Formula & Symmetry & System & Functional & V/N [A^3/atom] \\
\hline
intermetallic Ca$_7$La & P$\bar{6}$m2, no. 187 & (0001) biaxial strain, ε = -1% & WC & 38 \\